the reaction P2* → 2 P* on Al-terminated γ-TiAl(110) by optB88-vdW//rev-vdW-DF2 (remark: the same calculation in rev-vdW-DF2 missed its lab check) → E$_{TS}$ − E$_{IS}$, with the adsorbed reactant as initial state 0.48 eV
SiHOC(CH$_{3}$)(CHC(CH$_{3}$)(O))* → acac* + SiH* on Ni(111), acac: acetylacetonate by rev-vdW-DF2 (remark: this method missed its lab check) → E$_{TS}$ − E$_{IS}$, with the adsorbed reactant as initial state 0.75 eV
formation of acac_ads and H_ads from Hacac_ads on the Mo(111) slab, Hacac: acetylacetone (enol), acac: acetylacetonate by r2SCAN+rVV10//rev-vdW-DF2 (remark: the same calculation in rev-vdW-DF2 missed its lab check) → E$_{TS}$ − E$_{IS}$, with the adsorbed reactant as initial state 0.48 eV, apparent activation energy relative to the gas-phase reactant -2.41 eV
reaction SiCl$_{3}$N(CH$_{3}$)$_{2}$* → N(CH$_{3}$)$_{2}$* + SiCl$_{3}$* on Ru/Si-terminated CsCl-type RuSi(110) by rev-vdW-DF2 (remark: this method missed its lab check; only an estimate, as no saddle converged) → E$_{TS}$ − E$_{IS}$, with the adsorbed reactant as initial state 1.06 eV, apparent activation energy relative to the gas-phase reactant 0.32 eV